DFT results

We ran r2SCAN on a neutral Li vacancy in LiPr2(CN2)2F3 (C2/c) (Li-rich) and found that its unrelaxed formation energy is 4.69 eV and its change of net moment without 4f moments is 1 μB. When a neutral Ru vacancy in Ru2Sn3 (P-4c2) (site 2a at 0 0 0.25, Ru-rich) is calculated with r2SCAN, the unrelaxed formation energy is 1.76 eV and the change of net moment is 0.0 μB. When a neutral Mo vacancy in Gd2Mo3O12 (P-421m) (site 4e at 0.21 0.71 0.64, Mo-rich) is calculated with r2SCAN, the unrelaxed formation energy is 18.02 eV and the change of net moment is 2 μB. We ran r2SCAN on neutral V_O in Ba5Ta4O15 (P-3m1) (site 6i at 0.16 0.84 0.39, O-rich) and found that its unrelaxed formation energy is 6.74 eV and its change of net moment is 0.0 μB. When neutral V_Y in FeB-type YNi (Y-rich) is calculated with r2SCAN (remark: ends as Ni on Y's site beside a vacancy of Ni), the unrelaxed formation energy is 3.42 eV and the change of net moment is 0.0 μB. When a neutral Te vacancy in As2Te2S (R-3m) (Te-rich) is calculated with r2SCAN+rVV10, the unrelaxed formation energy is 2.00 eV and the change of net moment is 0.0 μB. We ran r2SCAN on a neutral P vacancy in LaFe4P12 (Im-3) (P-rich) and found that its unrelaxed formation energy is 3.24 eV and its change of net moment is 0.0 μB. We ran r2SCAN on neutral V_W in CuWO4 (P-1) (W-rich) and found that its unrelaxed formation energy is 16.96 eV and its change of net moment is 0.0 μB. When neutral V_Co in Th8Co3IrSe4 (R-3m) (Co-rich) is calculated with r2SCAN+rVV10, the unrelaxed formation energy is 1.50 eV and the change of net moment is 0.0 μB. We ran r2SCAN on neutral V_Ti in Ti2GaN (P63/mmc) (Ti-rich) and found that its unrelaxed formation energy is 3.72 eV and its change of net moment is 0.0 μB. When a neutral Ca vacancy in CaAl2C2 (P-3m1) (Ca-rich) is calculated with r2SCAN, the unrelaxed formation energy is 5.23 eV and the change of net moment is 0.0 μB. When a neutral P vacancy in ZrOsP (P-62m) (site 1a at 0 0 0, P-rich) is calculated with r2SCAN, the unrelaxed formation energy is 2.37 eV and the change of net moment is 0.0 μB. We ran r2SCAN on neutral V_Y in YPd2Ga (Pnma) (Y-rich) and found that its unrelaxed formation energy is 3.89 eV and its change of net moment is 0.0 μB. We ran r2SCAN+rVV10 on neutral V_O in Ba3Sb2O (Pbam) (O-rich) and found that its unrelaxed formation energy is 5.73 eV and its change of net moment is 1.9 μB. When neutral V_O in t-HfO2 (O-rich) is calculated with r2SCAN, the unrelaxed formation energy is 6.69 eV and the change of net moment is 0.0 μB. When neutral v_O in SrAg2V4O12 (P4/nbm) (site 16n at 0.05 0.18 0.27, O-rich) is calculated with r2SCAN, the unrelaxed formation energy is 5.00 eV and the change of net moment is 0.0 μB.